GW (G0W0 from r2SCAN) predicts that FeRu₃Ga₁₂ (Amm2, No. 38) (under biaxial strain of +3.6% in the (001) plane) has a theoretical direct band gap of 0.533 eV.